Task: estimate the r2SCAN meta-GGA result for SrRuO3 [P21/m].
Answer: elastic stiffness C44 75.0 GPa, elastic stiffness C55 30.2 GPa, elastic stiffness C66 73.2 GPa, elastic stiffness C15 5.8 GPa, elastic stiffness C25 4.8 GPa and elastic stiffness C35 16.3 GPa